DFT results

According to r2SCAN+rVV10, ZnIn2P4S12 [No. 13] has a density of 3.22 g/cm³, an energy above competing phases of 1 meV/atom and a cohesive energy of 3.56 eV/atom.
At the r2SCAN+rVV10 level, HgCu2GeTe2Se2 [No. 5] shows a formation energy of -0.20 eV/atom.
At the r2SCAN+D4 level, Bi3Li11Fr2Te2 [No. 160] shows a formation energy of -0.75 eV/atom.
At the r2SCAN+rVV10 level, SnMgNaKSe4 [No. 15] shows a theoretical band gap of 1.37 eV.